Calculated properties

r2SCAN shifted to the HSE06 gap gives La2ScGaO6 in P2_1/c a static index of refraction (electronic only) of 2.05, a high-frequency relative permittivity of 4.18, a refractive index n (λ = 589 nm) of 2.08, a Δn(λ → ∞) of 0.029, a birefringence at 589 nm of 0.030 and an Abbe number of 44.